DFT results

Rb₄SnO₄ in #2
functional: DFT-r2SCAN
effective electron mass at 5° to the a* axis: 0.42 mₑ
electron effective mass at 12° from c*: 0.43 mₑ
electron effective mass at 13° from the b axis: 0.44 mₑ

KFeCl₂F in #123
functional: r2SCAN+U
me* (∥ ab): 0.87 mₑ
electron effective mass along the c axis: 1.6 mₑ

NaPbScF₆ in #163
functional: DFT-r2SCAN
me* (∥ ab): 1.3 mₑ
electron effective mass along the c axis: 0.78 mₑ

EuNiF5 in C2/c
functional: r2SCAN+U
effective electron mass along a*: 7.5 mₑ

Ag2RhF5 in Cmcm
functional: DFT-r2SCAN
me*[100]: 0.29 mₑ
effective electron mass in the b direction: 4.5 mₑ
electron effective mass along the c axis: 5.7 mₑ

Pr3UO6Cl3 in P63/m
functional: DFT-r2SCAN
me* (∥ ab): 5.9 mₑ
electron effective mass along the c axis: 6.2 mₑ

PbTh(PO₄)₂ in #2
functional: DFT-r2SCAN
effective mass of electrons at an angle of 19° to [11̄0]: 36 mₑ
effective mass of electrons at an angle of 24° to [111̄]: 41 mₑ

MgIn₂SnO₆ in #146
functional: DFT-r2SCAN
me* (∥ ab): 0.25 mₑ
electron effective mass along the c axis: 0.26 mₑ

RaRuCl6 in C2/c
functional: r2SCAN+rVV10
effective electron mass along a*: 34 mₑ
effective electron mass in the b direction: 39 mₑ
electron effective mass along the c axis: 46 mₑ

TlY₃O₆ in #148
functional: DFT-r2SCAN
me* (∥ ab): 0.52 mₑ
electron effective mass along the c axis: 0.84 mₑ

Cs₂CrO₄ in #62
functional: DFT-r2SCAN
me*[100]: 5.0 mₑ
electron effective mass along the c axis: 20 mₑ
effective electron mass in the b direction: 28 mₑ

KMnPuS3 in Cmcm
functional: r2SCAN+rVV10
electron effective mass along the c axis: 5.5 mₑ
me*[100]: 8.1 mₑ

K₅AsS₄F₂ in #38
functional: r2SCAN+rVV10
me*[100]: 0.65 mₑ
effective electron mass in the b direction: 1.2 mₑ
electron effective mass along the c axis: 3.2 mₑ

RaCeN2 in P63/mmc
functional: DFT-r2SCAN
me* (∥ ab): 0.66 mₑ
electron effective mass along the c axis: 0.71 mₑ

SmO(OH) in P21/m
functional: DFT-r2SCAN
effective electron mass in the b direction: 0.40 mₑ
effective electron mass at 2° to the a* axis: 0.51 mₑ
me* at 2° from c: 0.59 mₑ

Na3Tl3CaCl8 in R-3m
functional: r2SCAN+rVV10
me* (∥ ab): 0.58 mₑ
electron effective mass along the c axis: 0.71 mₑ